DFT results

r²SCAN+rVV10 run on Cu adatom on a pseudomorphic monolayer of Pd on Cu(100) (remark: not checked against measurements; a lower route may have been missed; the adatom is partly embedded, or the surface buckles under it; the added element's arrangement is assumed) finished: lowest-barrier direction's hop activation energy = 0.549 eV
r²SCAN with half a core hole run on a-In–Ga–Zn–O with cation ratio In:Ga:Zn = 4:2:3, O atom (neighbours Zn at 1.94 Å (which has 4 O), In at 2.09 Å (6 O), In at 2.15 Å (6 O), Zn at 2.17 Å (5 O)), defect-free, quenched sample 2, 1 eV broadening, energy scale calibrated to ZnO's measured peak (remark: such values missed their lab check; a learned potential made the glass) finished: oxygen K-edge XAS onset (0.25 Mb cross-section threshold) = 531.62 eV, O K-edge absorption centroid position in the 528–548 eV window = 538.69 eV, position of the 1st of 3 absorption peaks at the O K edge = 533.7 eV, energy of the 2nd of 3 maxima in the oxygen K-edge X-ray absorption spectrum = 538.1 eV, E_peak (O K-edge absorption, peak 3 of 3) = 540.2 eV
optB88-vdW//rev-vdW-DF2 run on SiFCH₃* dissociation to CH₃* and SiF* on the silicon-terminated (021) surface of C49-phase TiSi₂ (a < c < b setting) (remark: not checked against measurements) finished: surface reaction energy ΔE, each adsorbate in its own cell = -0.30 eV
hybrid DFT (HSE06) run on magnesium oxide MgO, V_Mg–Na_Mg, in its lowest form at each charge (remark: the supercell may bias an open shell's anisotropy; not checked against measurements) finished: thermodynamic transition level ε(0/-1) relative to the valence band maximum at a hydrostatic volumetric strain of -1.5% = 0.666 eV, thermodynamic transition level ε(0/-1) relative to the valence band maximum at a hydrostatic volumetric strain of +1.5% = 0.651 eV, (0/-1) transition level above the valence band maximum under -2% biaxial (001) in-plane strain, for the lowest-energy orientation = 0.618 eV, (0/-1) transition level above the valence band maximum under +2% biaxial (001) in-plane strain, for the lowest-energy orientation = 0.632 eV, (0/-1) charge transition level above the VBM at -1% strain under uniaxial stress along [110], most favorable defect orientation = 0.632 eV, (0/-1) charge transition level above the VBM at +1% strain under uniaxial stress along [110], most favorable defect orientation = 0.610 eV
DFT (r2SCAN) run on Zr2PdH2 (I4/mmm), r2SCAN structure finished: ρ₀λ product along a (constant mean free path approximation) = 9.17 ×10⁻¹⁶ Ω m², ρ₀λ product along c (constant mean free path approximation) = 9.45 ×10⁻¹⁶ Ω m², ratio λ/⟨σ⟩ of mean free path to direction-averaged conductivity (constant λ) = 9.26 ×10⁻¹⁶ Ω m²
DFT (r2SCAN) run on a Si dangling bond (backed by two Si and one O) near the interface of HfO2 on Si(001), 0.4 Å into the Si from interface 1, the upper (001) face of Si against HfO2, total charge 0, reaction: Si• + HF → Si-F + H (remark: one path at one site in one model; the released atom ends up bonded, not free; an end point may not be fully relaxed; more than one step, with one saddle converged; not checked against measurements) finished: reverse reaction barrier = 1.34 eV
RPBE//r²SCAN+rVV10 run on hydrogen-passivated silicon (001) 2×1 surface at +1.5% strain parallel to the surface, reaction SiH4(g) + H* → SiH3* + H2(g) (exchange with a surface group; the molecule's Si atom gives one of its own H atoms to the leaving group, and takes the surface's) at a surface Si atom, 2.44 nm² cell (remark: not checked against measurements) finished: precursor-state adsorption energy before reaction (negative = bound) = 0.17 eV, reaction energy from separated reactants to separated products = 0.01 eV, reaction energy from separated reactants to adsorbed products, before desorption = 0.07 eV, desorption energy of the gas-phase product = -0.06 eV
ωB97M-V/SMD//B3LYP-D4 run on second transition state for Si-N bond cleavage in the silicon nitride cluster model Si(NHSiH₃)(NH₂)₂-NHSiH₃ by HF in water, 3 further explicit waters, etchant at 1 mol/L, associative path; at this point: 2 H transfers finished: Si-N WBO (bond to leaving group) = 0.53, net atomic charge of the silicon centre from intrinsic atomic orbitals = 1.76 e, IAO partial charge of the leaving nitrogen atom = -0.98 e